optB88-vdW//rev-vdW-DF2 predicts that the reaction Ru(C2H5)Cp(CO)2* → Ru(cyclo[CCHCHCHCH])(C2H5)(CO)2* + H* on Ru(0001) precovered with 3.1 C2H5 per nm² (1.59 nm² cell) (remark: the same calculation in rev-vdW-DF2 missed its lab check on clean surfaces' barriers) has a forward activation barrier from the adsorbed reactant of 0.67 eV, a TS energy vs. gas-phase reactant of -2.08 eV and a ΔΔE_TS (covered − clean, each vs. gas phase) of 0.26 eV.